ZnSn2Mg3O6 (P4mm) (pressurized to 1.5 GPa) was studied in DFT (LDA), where its hole effective mass m_h* harmonically averaged over directions equals 1.850 m_e.
Within r2SCAN+D3(BJ), CO2-I (-1.5% [110] uniaxial strain) (remark: doubtful) is found to have a hole effective mass m_h* harmonically averaged over directions of 4.175 m_e.
Within DFT-PBEsol, CsClF (I4/mmm) (remark: doubtful) is found to have a hole effective mass m_h* harmonically averaged over directions of 4.348 m_e.
Within GLLB-SC, SrS3 (Aea2) (-1.2% biaxial strain in the (001) plane) is found to have a hole effective mass m_h* harmonically averaged over directions of 0.890 m_e.
Within DFT-r2SCAN, AgCuY2Se4 (C2/m) (C2/m-ordered, unlike-pair fraction 100%) is found to have a hole effective mass m_h* harmonically averaged over directions of 0.422 m_e and a relative energy E_rel (reference: Pm ordering) of 3.571 meV/atom.
ilmenite-type ZnSiO3 (R-3) (+2% biaxial strain in the (10-10) plane, other dimensions held) was studied in DFT-r2SCAN (remark: doubtful), where its hole effective mass m_h* harmonically averaged over directions equals 2.054 m_e.
Al3Ga4Sb2As5 (Imm2) was studied in DFT (LDA), where its hole effective mass m_h* harmonically averaged over directions equals 0.098 m_e.
Hf2SSe3 (P3m1) was studied in r2SCAN+D3(BJ), where its hole effective mass m_h* harmonically averaged over directions equals 0.281 m_e.
Within DFT-r2SCAN, Mg2Be3SSe4 (R3m) is found to have a hole effective mass m_h* harmonically averaged over directions of 0.663 m_e.
C12H18As2O5 (P1) (pressurized to 1.5 GPa) was studied in rVV10, where its hole effective mass m_h* harmonically averaged over directions equals 0.551 m_e.
C6H12S2 (P-1) was studied in DFT-r2SCAN (remark: doubtful), where its hole effective mass m_h* harmonically averaged over directions equals 5.200 m_e.
Au2Rb2Cs2PAs (Pm) was studied in DFT (LDA), where its hole effective mass m_h* harmonically averaged over directions equals 0.965 m_e.
SnGe2Si3N8 (Cc) was studied in DFT-HSE06 (remark: doubtful), where its hole effective mass m_h* harmonically averaged over directions equals 1.326 m_e.
Within DFT-HSE06, RbLiMoO4 (P31c) (-0.5% biaxial strain in the (0001) plane) (remark: doubtful) is found to have a hole effective mass m_h* harmonically averaged over directions of 3.747 m_e.
C10H5ClSe3 (P-1) was studied in r2SCAN+D3(BJ), where its hole effective mass m_h* harmonically averaged over directions equals 2.053 m_e.
Within vdW-DF-cx, NbTa3O10 (Cm) (ε_biax = -0.8% in the (001) plane) (remark: doubtful) is found to have a hole effective mass m_h* harmonically averaged over directions of 2.126 m_e.